Calculated properties

diamond cubic Si (Fd-3m), Bi on Si's site next to interstitial N, net spin 0 μB at charge +2 and 1 μB at charge +1; DFT-r2SCAN (remark: one charge would lose its carrier to a band; such barriers missed their lab check, and real ones can be far lower); height of the crossing point above the initial-state minimum in the configuration coordinate diagram, hole capture at q = +1 0.09 eV; hole capture barrier from Marcus theory (initial charge state +1) 0.10 eV
monoclinic zirconium oxide (P21/c), strontium at the zirconium position, spin-polarized, total moment 2 μB at charge state +2 and 1 μB at charge state +1, not the lowest-energy structure but a metastable one at charge state +1; DFT-HSE06 (remark: the same atoms are lower as another defect; the host also self-traps holes; from an extrapolated curve; such barriers missed their lab check, and real ones can be far lower); height of the crossing point above the initial-state minimum in the configuration coordinate diagram, hole capture at q = +1 0.13 eV; hole capture barrier from Marcus theory (initial charge state +1) 0.15 eV
wurtzite GaN (P63mc), Ge on Ga's site next to a vacancy of Ga, net spin 1 μB at charge -1 and 0 μB at charge -2; DFT-r2SCAN (remark: from an extrapolated curve; such barriers missed their lab check, and real ones can be far lower); height of the crossing point above the initial-state minimum in the configuration coordinate diagram, hole capture at q = -2 1.29 eV
hafnium dioxide (Pca21), strontium at the hafnium position, spin-polarized, total moment 2 μB at charge state +2 and 1 μB at charge state +1, not the lowest-energy structure but a metastable one at charge state +1; DFT-r2SCAN (remark: the same atoms are lower as another defect; one charge would lose its carrier to a band; from an extrapolated curve; such barriers missed their lab check, and real ones can be far lower); height of the crossing point above the initial-state minimum in the configuration coordinate diagram, hole capture at q = +1 0.25 eV; hole capture barrier from Marcus theory (initial charge state +1) 0.25 eV
c-indium sesquioxide, zinc at the indium position neighboring an indium vacancy, In sites: CN = 6 to O, d_avg = 2.18 Å, and CN = 6 to O, d_avg = 2.19 Å, M = 3 μB (q = +1), 2 μB (q = 0); DFT-HSE06 (remark: the same atoms are lower as another defect; the spin is unsure; the carrier changes its orbital on the way; such barriers missed their lab check, and real ones can be far lower); classical electron-capture energy barrier from the crossing of the configuration-coordinate curves, initial charge +1 0.13 eV; Marcus barrier for electron capture in charge state +1 0.23 eV
wurtzite AlN (P63mc), Zn on Al's site next to a vacancy of Al, net spin 2 μB at charge -2 and 1 μB at charge -3, in a metastable form at charge -3; DFT-HSE06 (remark: the pair isn't bound at some charges; from an extrapolated curve; such barriers missed their lab check, and real ones can be far lower); classical electron-capture energy barrier from the crossing of the configuration-coordinate curves, initial charge -2 1.06 eV
rutile titania (P42/mnm), ruthenium at the titanium position, spin state with total moment 1 μB for defect charge +3 and 2 μB for defect charge +2; DD-r²SCAN (remark: depends on the cell's size; the host also self-traps holes; from an extrapolated curve; such barriers missed their lab check, and real ones can be far lower); height of the crossing point above the initial-state minimum in the configuration coordinate diagram, hole capture at q = +2 0.03 eV; hole capture barrier from Marcus theory (initial charge state +2) 0.03 eV
A-type lanthanum(III) oxide, nitrogen at the oxygen position, spin state with total moment 1 μB for defect charge 0 and 0 μB for defect charge -1; HISS (remark: the host also self-traps holes; such barriers missed their lab check, and real ones can be far lower); height of the crossing point above the initial-state minimum in the configuration coordinate diagram, hole capture at q = -1 1.31 eV; hole capture barrier from Marcus theory (initial charge state -1) 1.20 eV
monoclinic gallia, sulfur at the oxygen position neighboring a gallium vacancy, CN(Ga site) = 4 O at 1.84 Å on average, CN(O site) = 3 Ga at 1.87 Å on average, total moment 0 μ_B in the +3 charge state and 1 μ_B in the +2 charge state; DD-r²SCAN (remark: it has rearranged away from the named sites; the same atoms are lower as another defect; one charge is never the lowest (negative U); one vibration describes it poorly; the host also self-traps holes; such barriers missed their lab check, and real ones can be far lower); height of the crossing point above the initial-state minimum in the configuration coordinate diagram, hole capture at q = +2 1.21 eV
HfZrO4 (Pc), vacancy of O next to a vacancy of O, on the O site with 2 Hf + 2 Zr neighbours at a mean 2.19 Å and the O site with 2 Hf + 2 Zr neighbours at a mean 2.19 Å, net spin 1 μB at charge +1 and 0 μB at charge 0, in a metastable form at charge +1; DD-r²SCAN (remark: such barriers missed their lab check, and real ones can be far lower); classical electron-capture energy barrier from the crossing of the configuration-coordinate curves, initial charge +1 0.49 eV; Marcus barrier for electron capture in charge state +1 0.48 eV
α-aluminium oxide, nickel at an interstitial site, spin state with total moment 1 μB for defect charge -1 and 0 μB for defect charge -2; DD-r²SCAN (remark: one charge is never the lowest (negative U); one vibration describes it poorly; the carrier changes its orbital on the way; such barriers missed their lab check, and real ones can be far lower); classical electron-capture energy barrier from the crossing of the configuration-coordinate curves, initial charge -1 0.01 eV; Marcus barrier for electron capture in charge state -1 0.00 eV
4H-silicon carbide, magnesium at the silicon position neighboring fluorine at an interstitial site, Si(k) site, total magnetization 1 μ_B (q = 0) and 0 μ_B (q = -1); HISS (remark: such barriers missed their lab check, and real ones can be far lower); classical electron-capture energy barrier from the crossing of the configuration-coordinate curves, initial charge 0 2.37 eV; Marcus barrier for electron capture in charge state 0 1.14 eV; hole capture barrier from Marcus theory (initial charge state -1) 0.26 eV
zinc(II) oxide, osmium at the zinc position, spin state with total moment 1 μB for defect charge +3 and 0 μB for defect charge +2; DD-r²SCAN (remark: from an extrapolated curve; such barriers missed their lab check, and real ones can be far lower); classical electron-capture energy barrier from the crossing of the configuration-coordinate curves, initial charge +3 0.31 eV; height of the crossing point above the initial-state minimum in the configuration coordinate diagram, hole capture at q = +2 0.08 eV
cadmium telluride, germanium at the cadmium position, spin state with total moment 1 μB for defect charge +1 and 0 μB for defect charge 0; HISS (remark: from an extrapolated curve; such barriers missed their lab check, and real ones can be far lower); classical electron-capture energy barrier from the crossing of the configuration-coordinate curves, initial charge +1 0.30 eV
MgO (Fm-3m), Re on Mg's site, net spin 1 μB at charge 0 and 0 μB at charge -1; HISS (remark: the carrier changes its orbital on the way; such barriers missed their lab check, and real ones can be far lower); classical electron-capture energy barrier from the crossing of the configuration-coordinate curves, initial charge 0 0.01 eV; Marcus barrier for electron capture in charge state 0 0.01 eV
cubic yttrium(III) oxide (Ia-3), tin at the yttrium position, on Y bonded to 6 O at 2.28 Å on average, magnetization 1 μB per cell at charge 0 and 0 μB per cell at charge -1; DFT-r2SCAN (remark: one charge is never the lowest (negative U); such barriers missed their lab check, and real ones can be far lower); classical electron-capture energy barrier from the crossing of the configuration-coordinate curves, initial charge 0 0.08 eV; Marcus barrier for electron capture in charge state 0 0.05 eV
β-silicon nitride, phosphorus at the silicon position neighboring oxygen at an interstitial site, spin-polarized, total moment 0 μB at charge state +1 and 1 μB at charge state 0, not the lowest-energy structure but a metastable one at charge state 0; DD-r²SCAN (remark: the pair isn't bound at some charges; the carrier changes its orbital on the way; such barriers missed their lab check, and real ones can be far lower); height of the crossing point above the initial-state minimum in the configuration coordinate diagram, hole capture at q = 0 1.27 eV; hole capture barrier from Marcus theory (initial charge state 0) 1.17 eV
rutile SnO2 (P42/mnm), N on O's site, net spin 2 μB at charge +3 and 1 μB at charge +2; DFT-r2SCAN (remark: it has rearranged away from the named sites; one charge is never the lowest (negative U); one charge would lose its carrier to a band; such barriers missed their lab check, and real ones can be far lower); height of the crossing point above the initial-state minimum in the configuration coordinate diagram, hole capture at q = +2 0.41 eV
quartz (silicon dioxide) (P3221), silicon vacancy neighboring hydrogen at an interstitial site, spin-polarized, total moment 1 μB at charge state -2 and 0 μB at charge state -3, not the lowest-energy structure but a metastable one at charge state -3; HISS (remark: one charge is never the lowest (negative U); an unsure charge correction; the carrier changes its orbital on the way; one vibration describes it poorly; such barriers missed their lab check, and real ones can be far lower); classical electron-capture energy barrier from the crossing of the configuration-coordinate curves, initial charge -2 0.00 eV; Marcus barrier for electron capture in charge state -2 0.02 eV
IGZO (P2/m), hafnium at the indium position neighboring tungsten at the indium position, with cation order, pair on In (6×O, ⟨d⟩ = 2.19 Å) and In (6×O, ⟨d⟩ = 2.19 Å), m = 1 μB (q = +3), 2 μB (q = +2), metastable structure for q = +2; DFT-HSE06 (remark: the pair isn't bound at some charges; such barriers missed their lab check, and real ones can be far lower); classical electron-capture energy barrier from the crossing of the configuration-coordinate curves, initial charge +3 0.08 eV; height of the crossing point above the initial-state minimum in the configuration coordinate diagram, hole capture at q = +2 1.10 eV